First-principles data

DFT-PBE run on cubic BaO₃Zr (remark: the highest of several) finished: zone-centre longitudinal optic mode frequency = 662 cm^-1
r²SCAN+D4 run on monoclinic CuO (remark: the highest of several in any direction; with HSE06's ε∞) finished: zone-centre longitudinal optic mode frequency = 652 cm^-1
revPBE run on chalcopyrite AgGaS₂ (space group I4̄2d) (remark: the highest of several in any direction) finished: zone-centre longitudinal optic mode frequency = 357 cm^-1
r²SCAN+D4 run on rhombohedral Bi₂Te₃ (space group R3̄m) (remark: the highest of several in any direction) finished: zone-centre longitudinal optic mode frequency = 144 cm^-1
RPBE run on stibnite S₃Sb₂ (remark: it relaxed far from the starting structure; the highest of several in any direction) finished: zone-centre longitudinal optic mode frequency = 344 cm^-1
r²SCAN0 run on perovskite KO₃Ta (remark: the highest of several) finished: zone-centre longitudinal optic mode frequency = 827 cm^-1
B3LYP run on inverse spinel NiFe2O4 (space group Imma) (remark: the highest of several in any direction) finished: zone-centre longitudinal optic mode frequency = 680 cm^-1
revPBE run on orthorhombic Cs₂O₄S (remark: the highest of several in any direction) finished: zone-centre longitudinal optic mode frequency = 1081 cm^-1
DFT-PBE run on CuCrO2 (space group R-3m) (remark: the highest of several in any direction) finished: zone-centre longitudinal optic mode frequency = 696 cm^-1
DFT (LDA) run on tetragonal BiBrO (remark: the highest of several in any direction) finished: zone-centre longitudinal optic mode frequency = 517 cm^-1
PBE+U run on layered LiCoO2 (space group R-3m) (remark: the highest of several in any direction) finished: zone-centre longitudinal optic mode frequency = 664 cm^-1
r²SCAN+D3 run on delafossite CuFeO₂ (space group R3̄m) (remark: the highest of several in any direction; with HSE06's ε∞) finished: zone-centre longitudinal optic mode frequency = 714 cm^-1